Calculated properties

| Crystal | Space group | System | Functional | Remark | Result | expt. |
|---|---|---|---|---|---|---|
| TaMoVCrC2 | Pm | 2 + 2 superlattice | HSE06 | - | theoretical VBM–CBM gap 0.00 eV | - |
| Hf4MnFeIr2 intermetallic | P4/mmm | superlattice with 1/1 periodicity | PBEsol | - | theoretical VBM–CBM gap 0.00 eV | - |
| WBC | P2/m | superlattice with 1/1 periodicity | HSE06 | - | volume 8.9 Å^3/atom | - |
| 6R-TaS2 | - | - | r2SCAN+rVV10 | doubtful: it includes the strain energy of another functional's geometry | formation energy from the elements -1.26 eV atom⁻¹ | TaS2 (phase not stated): formation enthalpy = -84.6 kcal/mol (298 K) |
| sodium strontium selenide (Na2SrSe2) | P-3m1 | - | HSE06 | - | formation energy from the elements -1.60 eV atom⁻¹ | - |
| strontium silver bismuth sulfide (SrAgBiS3) | P21/m | - | r2SCAN+D3(BJ) | doubtful: it includes the strain energy of another functional's geometry | formation energy from the elements -1.07 eV atom⁻¹ | - |
| Ti2C | I41/amd | - | PBEsol | - | density of states within about 0.4 eV of the Fermi energy 0.772 states/eV per atom | - |
| Al2Si2SbP | Pm | superlattice with 1/1 periodicity | PBEsol | - | volume 23.0 Å^3/atom | - |
| Ni3HgAl2 intermetallic | P4/mmm | - | r2SCAN | - | volume 12.9 Å^3/atom | - |
| AlB2-type CrB2 | - | - | PBEsol | - | cell length a 2.959 Å; ρ 5.522 g/cm³; average nearest-neighbor distance 1.888 Å; avg. distance from Cr to its 12 NNs 2.247 Å | a = 2.969, c = 3.066 Å (θ, AlB2 type), density = 5.2 g/cm³ (theoretical density) |
| Cu3Au-type MnNi3 | - | - | r2SCAN+rVV10 | - | density of states within about 0.4 eV of the Fermi energy 0.653 states/eV per atom; spin polarisation near the Fermi level -25.48 %; maximum local spin moment 3.603 μB | ordered moment = 3.2 μB (for Mn, ordered alloy) |
| AlB2-type MgB2 | P6/mmm | - | HSE06 | - | density of states within about 0.4 eV of the Fermi energy 0.183 states/eV per atom | - |